Computed values

isolated Ru atom on suspended defect-free graphene, strained 2% biaxially in tension / rev-vdW-DF2 on r2SCAN+rVV10 geometries (remark: the same calculation in r2SCAN+rVV10 missed its lab check) / adsorption energy at the most stable site, relative to the isolated atom (positive = bound) 2.07 eV
N$_{2}$H$_{4}$(a) + O(a) → NH$_{2}$NH(a) + OH(a) step on a β-Mo$_{2}$N(001) slab with both Mo and N in the terminating layer / rev-vdW-DF2 / N-H bond length in the transition state (breaking bond) 1.28 angstrom / length of the forming H-O bond in the transition state 1.19 angstrom / magnitude of the imaginary frequency at the transition state in the rigid-slab approximation 607 cm^-1 / net QTAIM charge on the adsorbate in the transition state -0.99 e
amorphous In-Ga-Zn-O (In:Ga:Zn = 3:1:2), Zn atom (bonded to 4 O; 3.32 Å from the defect) at interstitial H (charge -1; as a hydroxyl; nearest metals Zn at 2.5 Å, Ga at 2.9 Å, In at 2.9 Å, Ga at 2.9 Å and In at 3.0 Å) / HSE06 on r2SCAN geometries (remark: such values missed their lab check; a learned potential made the glass; it may ionize in a larger cell; metals trap two of the electrons, and in HSE06 such forms are almost never as stable as charge +1) / ⁶⁷Zn C_Q 32.7 MHz
chlorine–ruthenium neutral-atom pair in isolation, lowest-energy electronic solution found / scalar-relativistic r2SCAN / E$_{HOMO}$ at R = 0.6 Å -5.62 eV / E$_{HOMO}$ at R = 0.7 Å -5.86 eV / E$_{HOMO}$ at R = 0.8 Å -5.02 eV / E$_{HOMO}$ at R = 0.9 Å -4.20 eV / E$_{HOMO}$ at R = 1 Å -4.49 eV / E$_{HOMO}$ at R = 1.1 Å -5.09 eV
In-Zn-O in the amorphous phase (In:Zn at. ratio 1:5), In atom (neighbours O at 2.07, 2.07, 2.09, 2.12 and 2.50 Å; nearest metal Zn at 3.13 Å; 3.57 Å from the defect) at interstitial H (charge 0; as H on metal; nearest metals Zn at 1.7 Å, Zn at 1.7 Å, Zn at 2.6 Å, Zn at 2.8 Å and Zn at 2.9 Å) / HSE06 on r2SCAN geometries (remark: a learned potential made the glass; this method's Ga and In couplings were 30 to 70% too small in two measured radicals; the isotropic part lacks core polarization; this form is never the stable one in HSE06) / A$_{iso}$(¹¹⁵In) -27.9 MHz / principal ¹¹⁵In hyperfine coupling constant of least magnitude -27.5 MHz / middle eigenvalue of the In-115 hyperfine matrix (ordered by magnitude) -27.6 MHz / principal ¹¹⁵In hyperfine coupling constant of greatest magnitude -28.7 MHz
amorphous Si3N4 with 4.3 NH2 and 4.3 NH per nm², reaction Mo(PhEt)2 → Mo(PhEt)* + PhEt (Mo(PhEt)2 = bis(ethylbenzene)molybdenum) at a full inhibitor layer of acetic acid (bound by AcOH + NH2* → C2H3O2* + NH3; 4.3 per nm²), less one molecule per cell,, 1.16 nm² cell, gas at 10 Pa / transition-state theory on r2SCAN+rVV10 (remark: not checked against measurements; from a constrained structure, not a true saddle; its edge-sharing tetrahedra may be unusually reactive; one patch of a glass that a learned potential made; the slab has a lower form; the true top may be higher; with estimated vibrations) / log10 of the attempt frequency for reaction from the adsorbed state in s⁻¹ at 250 °C 11.1 / log10[k(250 °C)/s⁻¹] for the adsorbed precursor state reacting -8.3
chlorine–xenon neutral-atom pair in isolation, lowest state identified, spin-unrestricted SCF / scalar-relativistic r2SCAN / expectation value of S² at a separation of 0.6 Å 3.76 / expectation value of S² at a separation of 0.7 Å 3.76 / expectation value of S² at a separation of 0.8 Å 3.76 / expectation value of S² at a separation of 0.9 Å 0.75 / expectation value of S² at a separation of 1 Å 0.75 / expectation value of S² at a separation of 1.1 Å 0.75
boron–fluorine neutral-atom pair in isolation, sign convention: + for a positive F end, state: lowest found / scalar-relativistic r2SCAN / net electric dipole at a pair distance of 0.05 Å 0.14 D / net electric dipole at a pair distance of 0.07 Å -0.71 D / net electric dipole at a pair distance of 0.1 Å -1.35 D / net electric dipole at a pair distance of 0.125 Å -1.87 D / net electric dipole at a pair distance of 0.15 Å -2.33 D / net electric dipole at a pair distance of 0.2 Å -3.06 D
P21/c-ZrO$_{2}$, variable-cell relaxation to zero stress / HSE06 / mean static relative permittivity at constant strain 19.2 / lowest principal clamped static permittivity ε^S 16.2 / median principal value of the static relative permittivity tensor, constant strain 19.9 / maximum principal static dielectric constant, strain-clamped 21.6
clean Ge(001)-(2×1) under −3.0% biaxial strain, reaction SiH3CH3(g) → SiH2CH3* + H* (dissociative adsorption) at the two atoms of one dimer (bare Ge and bare Ge), 2.41 nm² simulation cell / r2SCAN+rVV10 (remark: this method missed its lab check on barriers) / activation energy from the adsorbed state 0.66 eV / ΔE‡ measured from the infinitely separated reactants 0.16 eV / reverse activation barrier E$_{a}$(rev) 1.76 eV / E$_{a}$,overall (largest energy increase from any state to a later one) 0.66 eV
gas-phase ion-pair formation e⁻ + GeMe2Et → GeMeEt⁺ + CH3⁻ + e⁻ / B2GP-PLYP-D3(BJ)//ωB97X-D3(BJ) (remark: not checked against measurements) / thermochemical reaction threshold ΔE(0 K) 9.75 eV
amorphous In-Ga-Zn-O (In:Ga:Zn = 1:1:2), O atom (bonded to 1 Ga and 2 Zn; 2.01 Å from the defect) at interstitial H (charge -1; as a hydroxyl; nearest metals Zn at 2.4 Å, Zn at 2.4 Å, Zn at 2.5 Å, Ga at 2.8 Å and In at 3.0 Å) / r2SCAN (remark: such values missed their lab check; a learned potential made the glass; it may ionize in a larger cell; metals trap two of the electrons, and in HSE06 such forms are almost never as stable as charge +1) / C_Q (e²qQ/h) of ¹⁷O 4.25 MHz / η (EFG) 0.59
4H-SiC (P6$_{3}$mc, #186), O–N complex (O$_\text{i}$–N$_\text{i}$), 4H polytype, charge +2, spin 1/2, about Cs symmetry, nucleus: Si with 1 N at 1.68 Å, 1 O at 1.74 Å and 2 C at 1.77 Å, 1.68 Å from the atom with the most spin / PBEsol on HSE06 geometries / Voronoi spin population of the atom 0.004 electrons
amorphous In-Ga-Zn-O (In:Ga:Zn = 2:3:1), In atom (neighbours O at 2.09, 2.12, 2.13, 2.21 and 2.48 Å; nearest metal Zn at 3.19 Å; 2.52 Å from the defect) at interstitial H (charge 0; as H on metal; nearest metals Zn at 1.8 Å, Ga at 2.2 Å, In at 2.5 Å, Ga at 3.2 Å and Ga at 3.4 Å) / r2SCAN (remark: a learned potential made the glass; the structure isn't a minimum in HSE06; this method's Ga and In couplings were 30 to 70% too small in two measured radicals; the isotropic part lacks core polarization; this form is never the stable one in HSE06) / A$_{iso}$(¹¹⁵In) -113 MHz / principal ¹¹⁵In hyperfine coupling constant of least magnitude -110 MHz / middle eigenvalue of the In-115 hyperfine matrix (ordered by magnitude) -112 MHz / principal ¹¹⁵In hyperfine coupling constant of greatest magnitude -116 MHz
monoclinic HfO$_{2}$, vacancy–In complex (Va$_\text{O}$–In$_\text{Hf}$), charge 0, spin 1/2, on the O site with 3 Hf at a mean 2.08 Å, about C1 symmetry, nucleus: O with 4 Hf at 2.13 to 2.32 Å, 4.11 Å from the atom with the most spin / HSE06 (remark: this charge is never the stable one) / isotropic ¹⁷O hyperfine constant A$_{iso}$ -14.6 MHz / b(¹⁷O) in A∥ = a + 2b -3.96 MHz / ¹⁷O nuclear quadrupole coupling e²Qq/h -0.87 MHz / quadrupole asymmetry parameter 0.64 / Voronoi spin population of the atom 0.057 electrons / site-projected net spin of s character (PAW sphere) 0.002 electrons
*Al(CH$_{3}$)$_{2}$F → *Al(CH$_{3}$)$_{2}$ + *F on the Al/Co-terminated CoAl(110) facet / rev-vdW-DF2 (remark: this method puts whole depositions too far uphill) / ΔE$_{rxn}$ (species adsorbed separately) 0.43 eV
gas-phase reaction Rh(iPr-amd)(CO)2 + NH3 → Rh(NH2)(CO)2 + HiPr-amd, iPr-amd: N,N'-diisopropylacetamidinato / transition-state theory on ωB97M-V//PBE0-D3(BJ) (remark: not checked against measurements; the saddle lies below the separated products; the barrier from the reactants' complex may be much higher) / log10 of the pseudo-first-order rate coefficient (s⁻¹) at 200 °C under 100 Pa of the co-reactant -6.4 / log10 of the pseudo-first-order rate coefficient (s⁻¹) at 300 °C under 100 Pa of the co-reactant -3.6 / log10 of the pseudo-first-order rate coefficient (s⁻¹) at 400 °C under 100 Pa of the co-reactant -1.6
the gas-phase dissociative electron attachment e⁻ + Si(O)H → SiH + O⁻ / ωB97M-V//ωB97X-D3(BJ) (remark: not checked against measurements) / thermochemical reaction threshold ΔE(0 K) 4.50 eV
interfacial C in the Rh(111)/N-TaN(0001) coincidence interface (N-terminated TaN, WC structure type), Γ = 1/1.00 atoms/nm², 16:13 interface supercell, twisted by 13.9°, TaN lattice strained 1.5% and 1.5% / r2SCAN (remark: this method missed its lab check; an idealized interface, with no sites tried inside the TaN; the host has moments that may be an artifact; the fracture surfaces are metastable) / Rice-Wang strengthening energy per solute atom (positive = strengthening, negative = embrittling), solute remaining on the TaN surface 0.55 eV / areal change in work of separation caused by the solute (negative if embrittling), solute on the TaN fracture surface 0.09 J m-2
the gas-phase ion-pair formation e⁻ + FeCl(CO)4 → FeCl(CO)3⁻ + CO⁺ + e⁻ / PBE0-D3(BJ)//ωB97X-D3(BJ) (remark: not checked against measurements; the double hybrid and the other functionals disagree) / thermochemical reaction threshold ΔE(0 K) 12.27 eV
HfZrO$_{4}$ (Pc, #7), C incorporated on the O sublattice (C$_\text{O}$), polar orthorhombic phase, Hf and Zr in alternate (001) planes, charge -1, spin 1/2, on the O site with 2 Hf and 2 Zr at a mean 2.19 Å, about C1 symmetry, nucleus: O with 2 Zr at 2.02 to 2.16 Å and 1 Hf at 2.15 Å, 2.84 Å from the atom with the most spin / HSE06 (remark: this charge is never the stable one) / p-orbital spin population in the atom's PAW sphere 0.012 electrons
h-BN-like Al$_{0.75}$Sc$_{0.25}$N with 16.7% Y substitution on the cation sublattice, layers constrained to be planar, wz (0001) in-plane lattice, ε$_{∥}$ = -2%, 1 SQS, Al$_{28}$Sc$_{12}$Y$_{8}$N$_{48}$ / LDA (remark: not checked against measurements) / relative energy (wurtzite film = 0) 298.8 meV per formula unit
one Na atom on free-standing pristine hexagonal bilayer SiO2, at the transition state for passing through / r2SCAN+rVV10 / atom-to-midplane distance of the sheet 0.00 angstrom / net atomic charge of Na from Bader analysis 0.63 e / Hirshfeld atomic spin moment, Na 0.25 Bohr magnetons / M$_{tot}$ 1 Bohr magnetons / shortest sodium–oxygen distance 2.71 angstrom / shortest sodium–silicon distance 3.21 angstrom
dried amorphous SiO2, with strained, exposed Si and 1.4 free OH per nm², surface Si atom (bonded to 4 O, and to N of the adsorbate; 1.4 Å below the adsorbate-free surface's top heavy atom) beside intact adsorbed SiMe3(NEt2), coverage 0.69 per nm² / r2SCAN on r2SCAN+rVV10 geometries (remark: one small patch, and a learned potential made the glass; the surface is metastable, as it has a lower form) / Bader charge on Si in the ground state 3.19 e / QTAIM charge of Si in the presence of the core hole, including the hole's charge 3.18 e